compound	space group	system	theory	remark	result
In<sub>4</sub>AlP<sub>5</sub>	R3m	-	GFN1-xTB (tight binding)	without LO-TO splitting	highest phonon wavenumber at q = 0 (without LO–TO splitting) 370 1/cm
carbon	-	free-standing 2D crystal, uniaxial strain of -3% parallel to the shortest primitive vector	LCBOP (force field)	without LO-TO splitting	highest phonon wavenumber at q = 0 (without LO–TO splitting) 1669 1/cm
Ga2AlP3	P3m1	on the lattice of Ga2AlAs3	DFT (PBE)	-	calculated smallest valence-to-conduction band gap at the same k-point 0.888 eV
Zn<sub>2</sub>SSe	P-4m2	-	HSE06@PBE	-	calculated bandgap energy 2.75 eV
BaSrMg<sub>4</sub>	P6<sub>3</sub>mc	-	DFT (PBEsol)	-	E<sub>f</sub> -0.10 eV per atom
chalcopyrite lithium indium telluride	-	biaxially strained by +4.5% in the (001) plane	DFT (PBE)	-	minimum optical phonon frequency ω<sub>min</sub> at the Γ point (imaginary modes negative) 45.91 1/cm
WReTe<sub>4</sub>	P-6m2	under 4 GPa	rev-vdW-DF2	-	average volume per atom 23.6 Å3/atom
MoSiC<sub>2</sub>	P-4m2	-	DFT (PBE)	-	a-axis lattice constant 3.144 Å; c-axis lattice parameter 4.805 Å; volumetric mass density 5.178 g/cm^3; average nearest-neighbor distance 1.949 Å